First-principles data

formula & space group & method & ΔH$_f$ [eV atom⁻¹] \\
\hline
CsK2InBr4 & I4/mmm & r²SCAN & -1.75 \\